Calculated properties

NaWO$_2$(PO$_4$) [P2$_1$/c] by r²SCAN → mean Na Bader volume 9.2 Å3, mean W Bader volume 9.1 Å3, mean P Bader volume 2.7 Å3, mean O Bader volume 15.5 Å3
AgAuBr2Cl2 [C2/c] by HSE06 → calculated smallest direct gap 1.78 eV, calculated energy gap including spin-orbit interaction 1.66 eV, calculated spin-orbit-corrected direct band-gap energy 1.80 eV
Ag$_5$Al$_4$ [C2/m] by r²SCAN → DOS at the Fermi level 0.26 per eV per atom
La$_3$PtCu [C2/m] by r²SCAN → N(E$_F$) including spin-orbit coupling 0.87 per eV per atom, binding energy per atom relative to free atoms (SOC included) 4.66 eV per atom
Zr$_6$CuSb$_2$ [P-62m] by r²SCAN → elastic modulus c$_{11}$ 213 GPa, elastic modulus c$_{12}$ 80.5 GPa, elastic modulus c$_{13}$ 80.0 GPa, elastic modulus c$_{33}$ 167 GPa, elastic modulus c$_{44}$ 77.1 GPa
Zr$_3$CuAu$_2$Al$_3$ [P-62m] by r²SCAN → B$_0$ 140 GPa
Na$_2$AcIrH$_8$ [P-3m1] by r²SCAN → mean atomic volume 11.5 Å^3/atom
Cs$_2$Se$_2$ [Pbam] by r2SCAN+rVV10 → electron effective mass along [100] 1.0 m_e, m$_e$*[001] 1.5 m_e, conduction-band effective mass along b 1.8 m_e
LaNi5Si3 [Cmcm] by r²SCAN → elastic modulus c$_{44}$ 39.7 GPa, elastic modulus c$_{55}$ 98.4 GPa, elastic modulus c$_{66}$ 80.6 GPa
Ag$_3$Au$_4$Ge [I4/mmm] by r²SCAN → DOS at the Fermi level 0.27 per eV per atom
Ag$_5$AuF$_6$ [C2/m] by r²SCAN → crystallographic density D$_x$ 7.87 g/cm^3
Tm$_5$Si$_2$Sb$_2$ [Cmce] by r²SCAN → shortest Tm–Si distance 2.88 Å, shortest Tm–Sb distance 3.04 Å
Y2Ni3CuAl4 [P-4m2] by r²SCAN → L* value 80, a* 3, b* coordinate in CIELAB colour space 8, CIE 1976 a,b chroma 9
PdAu$_2$Zn$_7$ [P3m1] by r²SCAN → interband part of Im ε(ω) at a photon energy of 3 eV 7.7, interband part of Im ε(ω) at a photon energy of 5 eV 4.3
LiSr$_2$ReO$_6$ [I4/m] by r²SCAN → electric field gradient V$_{zz}$ at Li 0.016 ×10²¹ V/m², Li-site field-gradient asymmetry parameter 0.00, Li quadrupolar coupling magnitude 0.016 MHz, highest NQR transition frequency for Li 0.008 MHz, electric field gradient V$_{zz}$ at Sr -4.14 ×10²¹ V/m², Sr-site field-gradient asymmetry parameter 0.00
Sc$_5$Ga$_2$As [Amm2] by r²SCAN → DOS at the Fermi level 0.57 per eV per atom
LiAuCm$_4$O$_8$ [Cmmm] by r²SCAN → n(Au 5d) per atom summed over filled states 8.7, Au 5d-band center vs. VBM (occupied states) -5.47 eV, per-atom curium 6d orbital population (occupied states) 1.2, ε_6d − E$_{VBM}$ (Cm, occupied states) -3.58 eV, per-atom curium 5f orbital population (occupied states) 7.1, ε_5f − E$_{VBM}$ (Cm, occupied states) -1.30 eV
VMnGa [I4mm] by r²SCAN (remark: metallic, and in good metals electrons carry most of the heat) → bulk-to-shear modulus ratio 1.35, longitudinal sound velocity v$_L$ 5.49 km/s, transverse wave speed c$_T$ 3.35 km/s, average sound velocity 3.70 km/s, Debye temperature T$_D$ 455 K, minimum lattice contribution to the thermal conductivity 1.2 W/(m·K)
Sr$_4$NTe$_2$ [I4/mmm] by r2SCAN+rVV10 → real part ε$_1$ of the complex permittivity for 633 nm light 3.1, imaginary permittivity ε″ at 633 nm 0.58
Ba$_6$Bi$_3$P [P2$_1$/c] by r2SCAN+rVV10 → shortest Ba–P distance 3.14 Å, shortest Ba–Bi distance 3.41 Å
Nb$_2$Ru$_2$Zn [Cmcm] by r²SCAN → real part ε$_1$ of the complex permittivity for 633 nm light 16, imaginary permittivity ε″ at 633 nm 33
CaPb4S5 [Immm] by r2SCAN+rVV10 shifted to the HSE06 gap → n$_a$(589 nm) 3.87, index of refraction along b at a wavelength of 589 nm 4.19, c-axis refractive index at 589 nm 3.87
HfAuGa [P-6m2] by r²SCAN → unscreened Drude plasma energy 2.43 eV, lowest unscreened intraband plasma energy over electric-field directions 2.08 eV, lowest plasmon excitation energy 13.96 eV, solar absorptivity of the opaque material 49 %, visible transmittance T$_{vis}$ at a film thickness of 10 nm 18 %, width of the hyperbolic frequency range 0.00 eV
ordered BaIn$_{0.5}$Al$_{0.5}$ [Imm2] by r²SCAN → ρλ product along the least favorable axis 44.7 ×10⁻¹⁶ Ω m²
TiTaAlC [P-3m1] by r²SCAN → mean net atomic charge of Ti from Bader analysis 1.45 e, mean net atomic charge of Ta from Bader analysis 0.98 e, mean net atomic charge of Al from Bader analysis -0.40 e, mean net atomic charge of C from Bader analysis -2.02 e
BiScMoO$_6$ [P-31c] by r²SCAN → m$_e$* in the ab plane 0.89 m_e, m$_e$*[001] 0.64 m_e
KRu$_2$O$_6$ [P-31m] by r²SCAN → mean K Bader volume 20.7 Å3, mean Ru Bader volume 9.8 Å3, mean O Bader volume 15.3 Å3
Rb$_2$Ag$_3$Cl$_5$ [C2/m] by r2SCAN+rVV10 → shortest Ag–Cl distance 2.56 Å, shortest Rb–Cl distance 3.26 Å
NiCo$_2$O$_4$ [Imma] by r2SCAN+U shifted to the HSE06 gap → long-wavelength index of refraction 2.39, high-frequency dielectric constant 5.73, optical constant n at 589 nm 2.53, long-wavelength Δn 0.057, birefringence at 589 nm 0.078, reciprocal dispersive power 14
C$_7$H$_7$BrO$_2$ [P2$_1$] by r2SCAN+rVV10 → electron band mass 5.20 m_e
Sc$_6$AlP$_2$Se$_3$ [C2/m] by r²SCAN → electric field gradient V$_{zz}$ at Al 2.35 ×10²¹ V/m², Al-site field-gradient asymmetry parameter 0.32, Al quadrupolar coupling magnitude 8.33 MHz, highest NQR transition frequency for Al 2.45 MHz, electric field gradient V$_{zz}$ at P 0.27 ×10²¹ V/m², P-site field-gradient asymmetry parameter 0.84
Hf$_2$Rh$_3$Sn$_2$ [R3m] by r²SCAN → calculated energy gap E$_g$ in the insulating spin channel 0.26 eV